DFT results

compound	symmetry	system	theory	theoretical widest gap near the Fermi level [eV]	theoretical gap between filled and empty levels [eV]
ReSeTe	-	S substituting for Se (site 1 of 2) in a sheet, 1 in 12	HISS+SOC	1.749	1.749
Bi$_2$Sr$_4$O	P2$_1$/m, #11	neutral point defect V$_{\mathrm{Sr}}$ (site 2 of 3), 28-atom cell	r²SCAN+D3(BJ)-ATM	0.751	0.751